Computed values

Formula	Symmetry	Case	Functional	Remark	Result
TaNb₂WS₈	R3m	S-site Br (site 5 of 8), 1 of 24 replaced	rVV10	-	density of states within about 0.4 eV of the Fermi energy 0.522 states/eV per atom
TiAu₄	C2/m	Au-site Ga, 1 of 24 replaced	r2SCAN	-	density of states within about 0.4 eV of the Fermi energy 0.689 states/eV per atom
V4N3	I4/mmm	Fe substituting for V (5-fold site), 1 in 20	BEEF-vdW	-	density of states within about 0.4 eV of the Fermi energy 0.665 states/eV per atom; spin polarization around the Fermi energy 0.06 %; net μ_spin per cell 3.319 μ_B; largest local spin magnetic moment μ_spin 2.761 μ_B
Fe₂Ni₉Zn	P4/mmm	neutral Ni vacancy (site 1 of 4), periodic cell with 48 atoms	r2SCAN	-	density of states within about 0.4 eV of the Fermi energy 0.614 states/eV per atom; spin polarization around the Fermi energy -50.61 %; net μ_spin per cell 45.73 μ_B; largest local spin magnetic moment μ_spin 3.157 μ_B
ZrTi₂Al₅	I4/mmm	-	r2SCAN	-	density of states within about 0.4 eV of the Fermi energy 0.480 states/eV per atom
Ti₆AlAs₂	P-62m	Al-site Cd, Cd doping level: 25%	r²SCAN+D3(BJ)-ATM+SOC	-	density of states within about 0.4 eV of the Fermi energy 0.636 states/eV per atom
Y₂Ge₂Bi	P4/mbm	-	r²SCAN+rVV10+SOC	-	density of states within about 0.4 eV of the Fermi energy 0.508 states/eV per atom
ScHfPd₄Ga₂	P-6m2	neutral Ga vacancy, periodic cell with 32 atoms	TASK	-	density of states within about 0.4 eV of the Fermi energy 0.473 states/eV per atom
TiMo₃S₇Se	Pm	S-site As (site 6 of 7), 1 of 28 replaced	LDA	-	density of states within about 0.4 eV of the Fermi energy 0.332 states/eV per atom
Ta₂NbW₃C₆	Cm	W-site Hf (site 2 of 3), 1 of 6 replaced	LDA	-	density of states within about 0.4 eV of the Fermi energy 0.548 states/eV per atom
FeAl₅	Pmma	-	r²SCAN+rVV10	-	density of states within about 0.4 eV of the Fermi energy 0.329 states/eV per atom
FeRh₅Pt₄	P4/mmm	-	PBEsol	not the ground state	density of states within about 0.4 eV of the Fermi energy 1.450 states/eV per atom; spin polarization around the Fermi energy 3.38 %; largest local spin magnetic moment μ_spin 2.423 μ_B